Q: What does r2SCAN+rVV10 give for Zn4Se3S (R3m, rhombohedral)?
A: The shear elastic modulus is 31 GPa and the tensile modulus is 81 GPa.

Q: What does GGA-PBEsol give for the (110) surface of V6GeSi (Pm-3)?
A: The E_surf is 2.78 J m-2.

Task: estimate the the study of adsorption in HSE06 (starting from r2SCAN's structures) result for a (10-12) slab of CrTbTeO6 (P-31c, trigonal).
Answer: ΔE_ads(CO) at the HSE06 level -0.58 eV

Q: What does HSE give for rhombohedral Al4C3?
A: The calculated smallest valence-to-conduction band separation at the same k-point is 2.88 eV.

Q: What does r²SCAN give for the manganese indium nitride Mn7InN2 (Fm-3m, cubic)?
A: The calculated energy band gap is 0.00 eV.

Q: What does r2SCAN+rVV10 give for SnAl4Ga4Sb6Te (F-43m, cubic) (treated as non-magnetic)?
A: The crystal density is 4.88 g cm⁻³ and the energy of cohesion is 3.32 eV per atom.

Task: estimate the r²SCAN result for the (210) surface of YNiGa (Pnma) (no spin).
Answer: WF 3.44 eV

Q: What does r²SCAN give for the Hf-Ti-W compound HfTiW4 (F-43m, cubic)?
A: The crystal density is 15.10 g cm⁻³, the formation energy ΔEcp relative to the most competing phases is 60 meV atom⁻¹, the energy of cohesion is 7.23 eV per atom and the DOS at EF is 0.36 per eV per atom.

Q: What does r²SCAN give for LaMgNi2 (Pnma) (remark: +2.51 eV on another face)?
A: The difference in adsorption energies (H minus S) at the r²SCAN level is 2.03 eV.

Q: What does r²SCAN give for a (118) slab of Mn-Pt compound MnPt2 (I41/amd, tetragonal)?
A: The WF is 4.93 eV.

Q: What does the study of doping limits (r2SCAN, against HSE06's band edges) give for hexagonal perovskite Nb4Ba5O15?
A: The n-type doping limit below the conduction band minimum is -0.06 eV, the lowest Fermi level attainable by p-type doping, referenced to the VBM is 1.41 eV and the min(n-type doping limit below CBM, p-type doping limit above VBM) is -0.06 eV.

Q: What does r²SCAN give for normal spinel Ga2MgO4?
A: The average volume per atom is 10.4 Å³ per atom.

Q: What does r²SCAN give for a (20-1) slab of copper zirconium telluride Cu2ZrTe3 (C2/m, monoclinic)?
A: The E_surf is 0.18 J m-2.

Q: What does r²SCAN give for the zirconium cadmium oxide Zr3CdO (Cmcm, orthorhombic)?
A: The average volume per atom is 18.2 Å³ per atom.

Q: What does r²SCAN give for a (211) slab of copper hafnium telluride Cu3HfTe4 (P-43m, cubic)?
A: The E_surf is 0.50 J m-2.

Task: estimate the r2SCAN+rVV10 result for a (10-11) slab of Pd4Sb3Te5 (R3, rhombohedral).
Answer: E_surf 0.58 J m-2

Task: estimate the r2SCAN+U result for CsCuS2O8 (C2/m, monoclinic).
Answer: calculated energy band gap 0.74 eV

Q: What does HSEsol give for InBi8Y7Ca8Se32 (C2/m, monoclinic)?
A: The crystal density is 5.60 g cm⁻³ and the formation energy ΔEcp relative to the most competing phases is 32 meV atom⁻¹.

Q: What does HSE give for the beryllium tin phosphide BeSnP2 (I-42d, tetragonal)?
A: The calculated smallest valence-to-conduction band separation at the same k-point is 1.76 eV and the calculated SOC-corrected band gap is 1.60 eV.

Task: estimate the r2SCAN+rVV10 result for Ag2AsSe3 (Imm2, orthorhombic).
Answer: incompressibility 44 GPa

Q: What does r2SCAN+rVV10 give for post-perovskite PtCaO3?
A: The magnetic moment is 0.00 μ_B/atom.

Task: estimate the r²SCAN result for the hafnium tantalum nitride HfTaN (P-3m1, trigonal).
Answer: crystal density 14.46 g cm⁻³, formation energy ΔEcp relative to the most competing phases 96 meV atom⁻¹, energy of cohesion 7.56 eV per atom and DOS at EF 0.18 per eV per atom

Task: estimate the r2SCAN+U result for the potassium iron fluoride K2FeF5 (C2/m, monoclinic).
Answer: magnetic moment 0.00 μ_B/atom

Task: estimate the r²SCAN result for the gallium silicide Ga6Si5 (R-3c, rhombohedral).
Answer: calculated energy band gap 0.50 eV